DFT (r2SCAN) run on amorphous Ga-Zn mixed oxide with a molar Ga-to-Zn ratio of 5:1, O atom (neighbours Ga at 1.82 Å (which has 4 O), Ga at 1.88 Å (3 O), Zn at 2.18 Å (5 O); 2.97 Å from the defect) at an O vacancy holding one H (charge 0; as H on metal; the missing O was bonded to 3 Ga; nearest metals Ga at 1.5 Å, Ga at 1.8 Å, Ga at 2.1 Å, Ga at 3.2 Å and Ga at 3.7 Å) (remark: not checked against measurements; a learned potential made the glass; this form is never the stable one in HSE06) finished: isotropic ¹⁷O hyperfine coupling = -62.2 MHz, principal ¹⁷O hyperfine value (smallest in size) = -51.4 MHz, principal ¹⁷O hyperfine value (middle in size) = -51.7 MHz, principal ¹⁷O hyperfine value (largest in size) = -83.7 MHz